formula & space group & theory & Pugh's ductility index (B/G) & longitudinal wave speed cL [km/s] & S-wave velocity VS [km/s] & mean acoustic wave velocity [km/s] & TD [K] & glass limit of κ_lat [W/(m K)] \\
\hline
C15H9N3O2 & No. 2 & r2SCAN+rVV10 & 2.21 & 3.78 & 2.01 & 2.24 & 316 & 0.97 \\